Calculated properties

unsupported 6-cation-layer slab model of the brookite TiO2 (001) surface, Miller indices refer to a 9.2 × 5.4 × 5.1 Å cell, 1 O per 50 Å² cell on each surface replaced by 2 Cl each | r²SCAN+rVV10 (remark: not checked against measurements) | cation interlayer relaxation Δd_1,2 vs. bulk (counted from the surface inward, top and bottom averaged) 2.0 % | cation interlayer relaxation Δd_2,3 vs. bulk (counted from the surface inward, top and bottom averaged) 0.7 % | cation interlayer relaxation Δd_3,4 vs. bulk (counted from the surface inward, top and bottom averaged) 0.0 %
gas-phase ion-pair formation e⁻ + ZnCpCl → ZnCp⁺ + Cl⁻ + e⁻ | CCSD(T)//ωB97X-D3(BJ) (remark: not checked against measurements) | Eth (thermochemical, 0 K) 8.37 eV
the gas-phase dissociation LaH(NMe2)2 → LaH(NMe2) + NMe2 | PBE0-D3(BJ)//ωB97X-D3(BJ) (remark: not checked against measurements) | BDE(0 K) 3.44 eV
the gas-phase protolysis TaCl5 + HBr → TaBrCl4 + HCl | PBE0-D3(BJ)//ωB97X-D3(BJ) (remark: the same calculation in ωB97M-V missed its lab check on activation energies) | enthalpy of activation at 298 K (singlet pathway, from separated reactants) 5.1 kJ mol⁻¹
wurtzite GaN with 2.08% of the anions replaced by P, mechanically free, Ga48PN47 cell, homogeneous polarity inversion along the layered hexagonal pathway | r²SCAN+rVV10 | saddle-point volume per cation site 22.65 Å3 | transition-state c/a ratio 1.441 | theoretical VBM–CBM gap (at the transition state) 1.80 eV
α-cristobalite SiO2(101) with single silanols (one OH per surface Si) at 4.9 per nm², reaction O-Ni(iPr-amd)* + H2 → O-NiH* + HiPr-amd (co-reactant's ligand exchange; following O-H* + Ni(iPr-amd)2 → O-Ni(iPr-amd)* + HiPr-amd; the grafted Ni is bonded to one O and one OH of the surface; iPr-amd = N,N'-diisopropylacetamidinato), surface cell area 1.63 nm² | r²SCAN+rVV10 (remark: this method missed its lab check on barriers; a spin crossing wasn't calculated; the reference surface isn't in its lowest form; the reference surface relaxed to a lower form; the saddle may be that of another motion; the surface has already gained unpaired spins) | activation barrier from the adsorbed state 0.86 eV
H3O⁺-promoted hydrolysis of the Si–O bond in the Sn silicate model cluster SiF3-OSn(OH)3 in water, microsolvated by 3 extra waters, 1 mol/L etchant, associative route | B3LYP-D4/C-PCM (remark: this method missed its lab check; a structure keeps a stray imaginary mode; the metal has fewer neighbors than in many solids, so may react far more easily than its film; the metal may hold too few waters; forms with a further bridge, which can be much lower, were left out) | ΔG at 25 °C from the lower to the upper of the two points defining the ωB97M-V barrier 44.2 kJ mol⁻¹
(100) germanium substrate, originally bare with buckled dimers in a p(2×2) pattern, that has taken up 0.8 × 10¹⁴ HBr/cm², recoil ejection of GeBr from the surface, one run with GeBr recoiling as a unit at an initial 7.327 eV along the outward normal, bound to the surface by 3 Ge–Ge bonds, its Ge starting 2.23 Å below the uppermost atom, 1.28 nm² supercell at 0 K | r²SCAN molecular dynamics | rise in potential energy 18.39 fs into the simulation 0.76 eV | rise in potential energy 35.99 fs into the simulation 2.01 eV | rise in potential energy 57.99 fs into the simulation 3.05 eV | rise in potential energy 82.19 fs into the simulation 3.84 eV | rise in potential energy 108.59 fs into the simulation 4.47 eV | rise in potential energy 141.59 fs into the simulation 4.89 eV
gas-phase formation of PH2SiHCl2 and H2 from SiH2Cl2 and PH3 by protonolysis | transition-state theory with Eckart tunneling on CCSD(T)//ωB97X-D3(BJ) (remark: the same calculation in ωB97M-V missed its lab check on rates) | log₁₀ of the rate coefficient in cm³ molecule⁻¹ s⁻¹ at 100 °C in the high-pressure limit -46.0 | log₁₀ of the rate coefficient in cm³ molecule⁻¹ s⁻¹ at 200 °C in the high-pressure limit -39.4 | log₁₀ of the rate coefficient in cm³ molecule⁻¹ s⁻¹ at 300 °C in the high-pressure limit -34.9 | log₁₀ of the rate coefficient in cm³ molecule⁻¹ s⁻¹ at 400 °C in the high-pressure limit -31.6
hydroxylated m-ZrO2(-111), 2.3 terminal OH, 2.3 bridging OH and 2.3 H2O nm⁻², etch step *Zr + *OH + HF(g) + H2O(g) → *Zr-F + H2O(g) + H2O(g) (HF turning OH into H2O, with H2O as the proton's relay), 1.33 nm² supercell | r²SCAN+rVV10 | vibrational zero-point term in the energy of co-adsorption of both unreacted molecules 0.14 eV | ZPE correction to the reaction energy (separated reactants → separated products) -0.01 eV
reaction Al(iPr-amd)Cl* → Al(iPr-amd)* + Cl* on Al-terminated NiAl(100), iPr-amd: N,N'-diisopropylacetamidinate | RPBE//rev-vdW-DF2 (remark: this method puts whole depositions too far uphill) | reaction energy at infinite separation of the adsorbed species 0.16 eV
a shorted capacitor of wurtzite AlN (0001) between Ru(0001) electrodes, 8 cation planes thick, hcp Ru strained to fit the film, abrupt single-domain model, with 1 N added for each outermost cation at its top interface, polarized toward the top interface, planes counted from the interface that the polarization points away from | r²SCAN+rVV10 (remark: not checked against measurements) | avg. cation Bader charge, cation plane no. 1 2.39 e | avg. cation Bader charge, cation plane no. 2 2.40 e | avg. cation Bader charge, cation plane no. 3 2.40 e | avg. cation Bader charge, cation plane no. 4 2.40 e | avg. cation Bader charge, cation plane no. 5 2.40 e | avg. cation Bader charge, cation plane no. 6 2.40 e
RhAl (rhodium aluminide) [Pm-3m], vacancy-assisted zinc migration, occupying the Rh lattice site, associated with a missing Rh atom | r2SCAN | Bader charge on Zn at the saddle point -0.64 e | magnetic moment of Zn at the transition state 0 Bohr magnetons | transition-state relaxation volume 5.1 Å3 | minimum Zn-Al distance at the transition state 2.60 angstrom | minimum Zn-Rh distance at the transition state 2.90 angstrom
CoSi2 [Fm-3m], randomly placed In atoms on Si sites, 2.9 per 100 lattice sites, or 4% of the Si sites, atoms at rest, averaged over directions | PBEsol + Kubo-Greenwood | residual electrical resistivity 10.5 uOhm cm | specific residual resistivity of the defects ρ0/c 3.6 μΩ cm per % of sites
the aqueous cleavage of the Si-Si bond of SiF-Si at a corner of a ten-atom cage cut from silicon and capped with H, as on a (111) face (a cluster model of silicon) by HF with H3O⁺, 3 further explicit waters, etchant at 1 mol/L, its parts already together, associative path | PBE0-D3(BJ)/SMD//B3LYP-D4 (remark: this method missed its lab check) | complexation free energy at 25 °C (reactant complex minus separated reactants) 27.6 kJ mol⁻¹ | Gibbs energy of activation for TS1 measured from the separated reactants (Si-F formation and H transfer, 25 °C) 85.2 kJ mol⁻¹ | Gibbs free energy of the intermediate (adduct) relative to the separated reactants at 25 °C 82.0 kJ mol⁻¹ | free-energy change at 25 °C on going from the separated reactants to the second transition state (in which Si–Si breaks and H is transferred) 131.1 kJ mol⁻¹ | G_rel of the product complex (25 °C, reference: infinitely separated reactants) -33.3 kJ mol⁻¹
a-InGaO (In:Ga = 1:5), In atom (with a share of the trapped electrons; neighbours O at 2.07, 2.18, 2.23 and 2.50 Å; nearest metal Ga at 2.60 Å; 3.67 Å from the defect) at interstitial H (charge -1; as a hydroxyl; nearest metals Ga at 2.6 Å, In at 2.7 Å, Ga at 2.8 Å, Ga at 2.9 Å and Ga at 3.2 Å) | HSE06 on r²SCAN geometries (remark: such values missed their lab check, which had only other elements; a learned potential made the glass; metals trap two of the electrons, and in HSE06 such forms are almost never as stable as charge +1; includes a lasting rearrangement of the glass) | ¹¹⁵In quadrupole coupling C_Q (eQV_zz/h) -428 MHz | quadrupole asymmetry parameter η 0.20
a shorted capacitor of polar (Pca21) Hf0.5Zr0.5O2 (001) between O-ended RuO2(100) electrodes, 8 cation planes thick, ordered alloy, rutile RuO2 strained to fit the film, abrupt single-domain model, polarization counted from cubic fluorite, with 1 O added for each outermost cation at its top interface, polarized toward the top interface | r²SCAN+rVV10 (remark: not checked against measurements; carriers spilled into the film in r2SCAN+rVV10, so barriers and fields reflect a pinned band edge, not the interface) | film-center-to-bulk ratio of out-of-plane polarization 124 %
bare m-HfO2(-111) surface, surface Hf atom (bonded to 6 O, and to C of the adsorbate; 1.3 Å below the adsorbate-free surface's top heavy atom; one of 3 alike) beside intact adsorbed MgCp2, coverage 0.76 × 10¹⁴ cm⁻² | PBEsol ΔSCF on r²SCAN+rVV10 geometries (remark: its lab check passed, but had no case like this; partly dissociated, with a bond stretched by over 18%; its calibration, in a metal, may not carry over; less sure for a transition metal in a compound) | EB(Hf 4f7/2) (adsorbate-free surface E_vac = 0, calibrated to one experimental line) 21.33 eV
antiferrodistortive strontium titanate, cobalt atom occupying a titanium lattice site, charge 0, spin 1/2, about C1 symmetry, nucleus: Ti with 6 O at 1.89 to 2.04 Å, 3.89 Å from the atom with the most spin | HSE06 (remark: hardly checked against measurements for such a metal; some of the distortion may be the host's own) | ⁴⁷Ti Fermi contact term a_iso 1.54 MHz | dipolar hyperfine constant T for ⁴⁷Ti (A∥ = a_iso + 2T) 0.37 MHz
gas-phase formation of Al(C2H5)2(PH2) and C2H6 from Al(C2H5)3 and PH3 by protonolysis | ωB97X-D3(BJ) | reacting Al-C bond length in reactant 1 1.96 angstrom | Al–C Mayer bond order in the first reactant (reacting bond) 1.03 | atomic charge of Al in the first reactant from Hirshfeld population analysis 0.57 e | H–P interatomic distance for the bond undergoing reaction in the second reactant 1.42 angstrom | Mayer bond index for the H-P bond that reacts in the second reactant 0.98
amorphous In-Ga-Zn oxide (In:Ga:Zn = 1:3:6), O atom (bonded to 2 Ga and 1 Zn; 2.06 Å from the defect) at an O vacancy (charge +2; the missing O was bonded to 1 In, 1 Ga and 2 Zn; nearest metals Ga at 2.2 Å, Zn at 2.2 Å, Zn at 2.3 Å, In at 2.5 Å and Zn at 2.9 Å) | HSE06 on r²SCAN geometries (remark: such values missed their lab check; a learned potential made the glass) | ¹⁷O C_Q 5.13 MHz
cleavage of adsorbed SiH3Cl to adsorbed SiH3 plus adsorbed Cl on Ru/Si-terminated CsCl-type RuSi(110) precovered to 2.1 tmm per nm², 0.97 nm² cell, tmm: trimethylenemethane | harmonic transition-state theory on optB88-vdW//rev-vdW-DF2 (remark: the same calculation in rev-vdW-DF2 missed its lab check on clean surfaces' barriers; it may split as it lands; the barrier may be too high, as the path starts above the reactants' lowest state; the path may rise further; only an estimate, as no saddle converged) | log10(kf/s⁻¹) at 200 °C 6.4 | log10(kf/s⁻¹) at 300 °C 7.5 | log10(kf/s⁻¹) at 400 °C 8.2
diffusion of the N self-interstitial along the (10-13) twin boundary in WC-type TaN | r2SCAN (remark: not checked against measurements) | energy of the defect at the boundary minus that of the same defect in bulk TaN -4.40 eV
4H-silicon carbide [P63mc], aluminum atom occupying a silicon lattice site neighboring a vanadium atom occupying a silicon lattice site, 4H polytype, charge -1, spin 1/2, on the hexagonal site of Si and the quasi-cubic site of Si, about Cs symmetry, nucleus: V with 4 C at 1.92 to 1.98 Å, part of the defect and with the most spin | HSE06 | net unpaired spin inside the atomic Voronoi polyhedron 1.019 electrons | Ns↑ − Ns↓ in the atom's PAW sphere 0.009 electrons | Np↑ − Np↓ in the atom's PAW sphere 0.001 electrons | d-projected spin magnetization within the atom's PAW sphere 0.994 electrons
the reaction SiCl2* → SiCl* + Cl* on Co/Si-terminated CoSi(100) precovered with 10.2 O per nm², 1.17 nm² cell | rev-vdW-DF2 (remark: this method missed its lab check on clean surfaces' barriers; the surface itself rearranges; the layer rearranges into a lower form than its reference; an adsorbed state may be short-lived; the saddle has no imaginary mode on a rigid slab; counts from the reactant's rearranged layer; may include a further rebuilding of the surface) | Ea,rev (from separately adsorbed products) 0.10 eV
interstitial H in amorphous In-Ga-Mg oxide (In:Ga:Mg = 1:1:1), charge +1, as a hydroxyl whose O is bonded to Mg at 2.08 Å, Mg at 2.09 Å, In at 2.10 Å, with the next O 1.67 Å from H | r2SCAN (remark: a learned potential made the glass; this method's wavenumbers just missed their lab check) | ω(O-H), harmonic stretch 3086 cm⁻¹ | d_O-H 0.997 angstrom | QB(H) 0.61 e
sublimation of 2 Dy(C5H5)2Cl(s) to Dy2C20Cl2H20(g), chain structure, space group P212121, 4 formula units per primitive cell | r²SCAN-D4//rev-vdW-DF2 (remark: the same calculation in rev-vdW-DF2 missed its lab check on differences between like compounds) | vibrationless sublimation energy Δ_subE at 0 K 132.7 kJ mol⁻¹ | Δ_subH at 298 K 126.5 kJ mol⁻¹
Si(111) with a single hydrogen atom chemisorbed on each first-layer silicon atom, etch step (*Si)SiI3 + HI(g) → *SiH + SiI4(g) (HI breaking the last Si-Si back bond; once the site has reacted with 2 HI), 1.15 nm² supercell | r²SCAN+rVV10 | ZPE correction to the reactant adsorption energy 0.02 eV
Ir(111) clean surface, reaction Et* → CH2=CH2* + H* (ligand's decomposition on a metal; following C2H6 → Et* + H), surface cell area 1.02 nm² | r²SCAN+rVV10 (remark: not checked against measurements) | reaction energy -0.05 eV | ΔE to the best-site product found -0.26 eV
SiMe3(NMe2) adsorbed on GaAs(110), with one OH on each top Ga and one H on each top As, 0.74 intact molecules per nm² | rev-vdW-DF2//r²SCAN+rVV10 (remark: not checked against measurements; the surface is metastable, as it has a lower form; at best metastable, as a reacted form is lower in r2SCAN+rVV10) | adsorbate binding energy Eb (more negative = stronger binding) -0.69 eV
As on Al's site near the interface of Al2O3 on cation-terminated In0.5Ga0.5As(001), 3.2 Å into the amorphous Al2O3 from interface 1, the upper cation-terminated (001) face of In0.5Ga0.5As against Al2O3, at a site bonded to 4 O, Fermi level at the VBM of In0.5Ga0.5As, against grey As and fcc Al | r2SCAN (remark: one site in one model; not converged with the cell's size; not checked against measurements) | defect formation energy E_f for q = 0 5.81 eV
c-CCCCHCHCH on Ti5Si3(0001) with mixed Si/Ti termination | rev-vdW-DF2 (remark: the program warned about an electronic state) | work function change upon adsorption at one adsorbate per 1.44 nm² -0.24 eV | top harmonic vibrational frequency of the adsorbed species 3097 cm⁻¹